According to PBEsol, tetragonal Mn2CuScS4 (#123) (pressure: 8 GPa) has a density of electronic states g(E) within roughly 0.2 eV on either side of the Fermi level of 0.581 states/eV per atom, a DOS spin polarization near EF of 33.15 % and a maximum local spin moment of 0.989 μ_B.

At the PBE level, orthorhombic NiPtSi2 (#26) ((100) biaxial strain, ε = +3%) shows a density of electronic states g(E) within roughly 0.2 eV on either side of the Fermi level of 0.298 states/eV per atom, a total energy per atom referenced to zero strain of 16.60 meV/atom and a ⟨σ∥⟩ (tension positive) of 5.509 GPa.

At the PBE+U level, orthorhombic Pd5Gd2Sr2P5 (#63) shows a maximum local spin moment of 6.910 μ_B.

At the PBE level, rhombohedral ZrSi4C5 (#160) shows a mean atomic volume of 12 Å^3/atom.